{"compound": "HfLi2O3", "space_group": "C2/c, No. 15", "method": "r2SCAN+rVV10", "elastic shear modulus [GPa]": 74, "elastic modulus [GPa]": 184}
{"compound": "Nb2Te2Se", "space_group": "P2_1/m, No. 11", "method": "r2SCAN+rVV10", "elastic shear modulus [GPa]": 39, "elastic modulus [GPa]": 99}
{"compound": "NiCoFeMn", "space_group": "F-43m, No. 216", "experiment": "NiCoFeMn (Fm-3m): shear modulus = 77 GPa (polycrystal)", "method": "r2SCAN", "elastic shear modulus [GPa]": 101, "elastic modulus [GPa]": 253}
{"compound": "Ni7PbB16O32", "space_group": "C2, No. 5", "method": "r2SCAN+U", "elastic shear modulus [GPa]": 93, "elastic modulus [GPa]": 239}
{"compound": "InPt2Sb", "space_group": "P-6m2, No. 187", "method": "r2SCAN+rVV10", "elastic shear modulus [GPa]": 47, "elastic modulus [GPa]": 128}
{"compound": "Bi7RuNi8Y8", "space_group": "F-43m, No. 216", "method": "r2SCAN", "elastic shear modulus [GPa]": 37, "elastic modulus [GPa]": 97}
{"compound": "Sn5Li13", "space_group": "P-3m1, No. 164", "method": "r2SCAN+rVV10", "elastic shear modulus [GPa]": 27, "elastic modulus [GPa]": 63}
{"compound": "BeAg2SiO4", "space_group": "I-4, No. 82", "method": "r2SCAN", "elastic shear modulus [GPa]": 45, "elastic modulus [GPa]": 123}
{"compound": "Pt3LiB", "space_group": "P-62m, No. 189", "method": "PBEsol", "elastic shear modulus [GPa]": 56, "elastic modulus [GPa]": 155}
{"compound": "TaHf15O32", "space_group": "P1, No. 1", "method": "r2SCAN", "elastic shear modulus [GPa]": 102, "elastic modulus [GPa]": 265}
{"compound": "PtMo", "space_group": "Pmma, No. 51", "method": "r2SCAN", "elastic shear modulus [GPa]": 149, "elastic modulus [GPa]": 383}
{"compound": "InTb3S", "space_group": "Pnma, No. 62", "method": "r2SCAN+rVV10", "elastic shear modulus [GPa]": 35, "elastic modulus [GPa]": 90}
{"compound": "ZnSiBi2", "space_group": "I-42d", "method": "r2SCAN", "elastic shear modulus [GPa]": 25, "elastic modulus [GPa]": 64}
{"compound": "SnHgAg2Se4", "space_group": "Pmn2_1, No. 31", "method": "PBEsol", "elastic shear modulus [GPa]": 13, "elastic modulus [GPa]": 37}
{"compound": "Al12Si", "space_group": "Im-3", "method": "r2SCAN", "elastic shear modulus [GPa]": 31, "elastic modulus [GPa]": 82}
{"compound": "MgFe2O9As2", "space_group": "Pnma, No. 62", "method": "r2SCAN+U", "elastic shear modulus [GPa]": 38, "elastic modulus [GPa]": 97}